amorphous indium-gallium oxide (2:1 In:Ga), O atom (neighbours Ga at 1.85 Å (which has 5 O), Ga at 1.96 Å (5 O), In at 2.08 Å (5 O)), defect-free, quenched sample 5, 1 eV broadening, energy scale calibrated to ZnO's measured peak by r²SCAN with half a core hole (remark: such values missed their lab check; a learned potential made the glass) => photon energy at which the O K-edge absorption cross section first reaches 0.25 Mb 532.07 eV, E$_{centroid}$ (O K-edge XAS, 528–548 eV) 539.25 eV, energy of the 1st of 4 peaks in the oxygen K-edge X-ray absorption spectrum 535.1 eV, position of the 2nd of 4 oxygen K-edge absorption peaks 540.4 eV, O K-edge photoabsorption peak location (no. 3 of 4) 542.3 eV, 4th peak energy in O K-XANES (of 4 peaks) 545.4 eV
missing Si atom close to the Si$_4$O$_5$N$_2$/Si(001) heterointerface, 1.0 Å into the Si from interface 1, at a site bonded to 1 O + 3 Si, Fermi level at the VBM of Si, against Si by HSE06 (remark: one site in one model; its rebonding leaves an atom further out short of a bond; not checked against measurements) => defect formation energy in charge state +2 2.88 eV
gaseous PCl2(NEtMe), name: dichloro(ethylmethylamino)phosphine by binary-encounter-Bethe (BEB) theory on Hartree-Fock orbitals with an ωB97M-V threshold (remark: this method missed its lab check) => peak value of the total electron ionisation cross-section Q$_{ion}$ 19.1 Å²
hydrogenated amorphous silicon carbide (SiC:H) with 42% H (modelled as Si40C44H60), reaction Si-C + HBr → Si-Br + H-C of one molecule with one Si-C bond, at one 1.88 Å bond picked as typical, with the attacked Si bonded to 4 C, and the leaving C to 2 H and 2 Si at angles of 107°, 108° and 111° to the bond by rev-vdW-DF2 on r²SCAN+rVV10 geometries (remark: not checked against measurements; the glass is a bond-switching model) => energy of the pre-reaction complex relative to the gas-phase molecule and the bare glass -0.27 eV
HfO$_2$ in Pca2$_1$, no. 29, Sc-for-Hf substitution complexed with a Ti-for-Hf substitution, charge 0, spin 1/2, about C1 symmetry, nucleus: O with 1 Ti at 2.03 Å and 2 Hf at 2.08 to 2.16 Å, 2.56 Å from the atom with the most spin by HSE06 (remark: a lower, rearranged state exists; the electron may be partly the host's own) => ¹⁷O isotropic hyperfine coupling constant -10.2 MHz, uniaxial hyperfine constant b of the oxygen-17 nucleus (A∥ = a + 2b) -11.1 MHz, eQV_zz/h at the ¹⁷O nucleus -1.67 MHz, η 0.64, N↑ − N↓ in the atom's Voronoi cell 0.064 electrons, s-projected spin magnetization within the atom's PAW sphere 0.002 electrons
exchange reaction SiHBr$_3$(g) + SiH$_4$(g) → SiH$_2$Br$_2$(g) + SiH$_3$Br(g) by ωB97M-V//ωB97X-D3(BJ) (remark: not checked against measurements) => molar reaction enthalpy Δ$_r$H at T = 298 K 2.1 kJ mol⁻¹, Δ$_r$G(100 °C, 1 bar) -5.5 kJ mol⁻¹, Δ$_r$G(200 °C, 1 bar) -7.7 kJ mol⁻¹, Δ$_r$G(300 °C, 1 bar) -10.0 kJ mol⁻¹, Δ$_r$G(400 °C, 1 bar) -12.3 kJ mol⁻¹
Nb monomer at a close-packed step on Pt(100) by transition-state theory on PBEsol with r²SCAN+rVV10's prefactor (remark: the same calculation in r2SCAN+rVV10 missed its lab check on barriers; the adatom is metastable, as it's lower once it enters or rearranges the surface) => periphery-diffusion hopping rate per path along the foot of the step at 25 °C 6.2e-06 s⁻¹, periphery-diffusion hopping rate per path along the foot of the step at 100 °C 0.025 s⁻¹, periphery-diffusion hopping rate per path along the foot of the step at 250 °C 310 s⁻¹, periphery-diffusion hopping rate per path along the foot of the step at 400 °C 57000 s⁻¹
Ni on Si's site near the interface of pseudomorphic Si0.75Ge0.25 on Si(001), 1.9 Å into the Si from interface 1, at a site bonded to 4 Si by TASK (remark: one site in one model; shallow levels aren't counted) => charge state with minimum formation energy at the Si$_{0.75}$Ge$_{0.25}$ VBM 0.00 e, charge state with the lowest formation energy for E$_F$ at the CBM of Si$_{0.75}$Ge$_{0.25}$ -2 e
HfHCp adsorbed on Hf/N-terminated HfN(100) by rev-vdW-DF2 => minimum adsorbate–surface Hf–N distance 2.11 Å, shortest Hf_ads–Hf_surf distance 3.09 Å, minimum adsorbate–surface C–Hf distance 2.73 Å, minimum adsorbate–surface H–Hf distance 2.04 Å, maximum Hf-C bond length within the adsorbate 2.55 Å, longest C–C bond in the adsorbed species 1.44 Å
gaseous MoCp2Me, name: bis(cyclopentadienyl)(methyl)molybdenum by G0W0@ωB97X-D3(BJ)//ωB97X-D3(BJ) (remark: not checked against measurements) => IE of occupied level 1, numbered from the top with degenerate levels merged 5.8 eV, IE of occupied level 2, numbered from the top with degenerate levels merged 6.1 eV, IE of occupied level 3, numbered from the top with degenerate levels merged 6.4 eV, IE of occupied level 4, numbered from the top with degenerate levels merged 8.8 eV, IE of occupied level 5, numbered from the top with degenerate levels merged 9.0 eV, IE of occupied level 6, numbered from the top with degenerate levels merged 9.3 eV
tungstenite (WS$_2$) in P6$_3$/mmc, no. 194, Mo-for-W substitution complexed with a S vacancy, 2H polytype, at the measured lattice, charge 0, atom: W with 5 S at 2.36 to 2.40 Å and 1 Mo at 3.03 Å, 2.4 Å from the defect by r²SCAN => W Bader charge q (ground state) 1.15 e, Bader charge difference Δq of W (defective minus pristine crystal) -0.21 e
amorphous In-Zn oxide (In:Zn = 1:2), O atom (bonded to 1 In and 3 Zn; 3.84 Å from the defect) at interstitial H (charge -1; as a hydroxyl; nearest metals Zn at 2.4 Å, Zn at 2.4 Å, Zn at 2.4 Å, Zn at 2.4 Å and In at 2.5 Å) by HSE06 on r²SCAN geometries (remark: such values missed their lab check; a learned potential made the glass; it may ionize in a larger cell; metals trap two of the electrons, and in HSE06 such forms are almost never as stable as charge +1) => C_Q(¹⁷O) -2.47 MHz